Task: estimate the PBEsol + Landauer transport result for Ru at the Σ5 (210)[001] symmetric tilt grain boundary in bcc Mo (substituting for Mo, 1.13 solute atoms per nm²) (remark: the same calculation in r2SCAN missed its lab check on pure metals' clean boundaries; may not be converged).
Answer: specific resistance added to the clean boundary's -0.005 fΩ m², specific resistance 0.903 fΩ m², mean electron reflection probability 53.1 % and Landauer conductance per area 0.5878 ×10¹⁵ S/m²

Task: estimate the LAK + Landauer transport result for F solute at the (11-21)[1-100] STGB in hcp Ru (substitutional solute on the Ru site, 2.39 atoms nm⁻²) (remark: the same calculation in r2SCAN missed its lab check on pure metals' clean boundaries; the solute changed the boundary's structure).
Answer: specific resistance added to the clean boundary's 0.205 fΩ m², specific resistance 0.603 fΩ m², mean electron reflection probability 48.7 % and Landauer conductance per area 0.8063 ×10¹⁵ S/m²

Q: What does LAK + Landauer transport give for Mg at the Σ5 (310)[001] symmetric tilt grain boundary of Cu (fcc) (substitutional solute on the Cu site, 1.24 atoms nm⁻²) (remark: the same calculation in r2SCAN missed its lab check on pure metals' clean boundaries; may not be converged)?
A: The specific resistance added to the clean boundary's is -0.006 fΩ m², the specific resistance is 0.151 fΩ m², the mean electron reflection probability is 14.7 % and the Landauer conductance per area is 0.9737 ×10¹⁵ S/m².